Calculated properties

[r2SCAN] ilmenite-type CaPbO3 in R-3: density ρ = 6.78 g/cm3, energy above the convex hull of competing phases = -20 meV per atom, cohesive energy per atom = 4.65 eV/atom
[r2SCAN] NiSi2Y in Cmcm: density ρ = 5.19 g/cm3, cohesive energy per atom = 5.34 eV/atom, DOS at the Fermi level = 0.47 per eV per atom
[r2SCAN+U] double perovskite Ca2FeO6Sb: density ρ = 5.03 g/cm3, energy above the convex hull of competing phases = -20 meV per atom
[r2SCAN+rVV10] AuBr3 in P21/c: density ρ = 6.02 g/cm3, cohesive energy per atom = 2.23 eV/atom
[r2SCAN] BaF6LiRh in F-43m: density ρ = 4.72 g/cm3, cohesive energy per atom = 4.53 eV/atom
[r2SCAN+rVV10] AgBiSe2 in P63mc: density ρ = 8.02 g/cm3, cohesive energy per atom = 3.10 eV/atom; vs experiment: AgBiSe2 (P-3m1): density = 7.95 g/cm³ (300 K, X-ray density)
[r2SCAN+D4] Bi5La3O8Te4 in P4mm: density ρ = 8.37 g/cm3, energy above the convex hull of competing phases = 39 meV per atom
[r2SCAN] NiPTa2 in Amm2: density ρ = 13.16 g/cm3, energy above the convex hull of competing phases = 30 meV per atom, cohesive energy per atom = 6.72 eV/atom, DOS at the Fermi level = 0.39 per eV per atom
[r2SCAN+U] F6MoPb in R-3: density ρ = 5.17 g/cm3, energy above the convex hull of competing phases = -8 meV per atom
[r2SCAN+rVV10] CsGaS2-mC16: density ρ = 3.67 g/cm3, energy above the convex hull of competing phases = 27 meV per atom, cohesive energy per atom = 3.73 eV/atom
[r2SCAN] As2CuY in P4/nmm, without spin polarization: density ρ = 6.70 g/cm3, cohesive energy per atom = 4.37 eV/atom, DOS at the Fermi level = 0.208 per eV per atom
[PBEsol] LiSe2Sm in R-3m: density ρ = 5.64 g/cm3
[r2SCAN+rVV10] Cs2Se in Fm-3m: density ρ = 3.94 g/cm3, cohesive energy per atom = 2.72 eV/atom; vs experiment: Cs2Se (phase not stated): density = 4.39 g/cm³ (pycnometric), cohesive energy = 2.85 eV per atom (heats of formation)
[r2SCAN] BGaNa2O4 in I-4: density ρ = 3.74 g/cm3, energy above the convex hull of competing phases = 48 meV per atom, cohesive energy per atom = 5.02 eV/atom
[r2SCAN] Ag5Fe3O10Zn2 in C2/m: density ρ = 6.84 g/cm3, energy above the convex hull of competing phases = -12 meV per atom, cohesive energy per atom = 4.03 eV/atom, DOS at the Fermi level = 0.12 per eV per atom
[r2SCAN+rVV10] CaCl6Rb4 in R-3c: density ρ = 2.83 g/cm3, energy above the convex hull of competing phases = -8 meV per atom, cohesive energy per atom = 3.67 eV/atom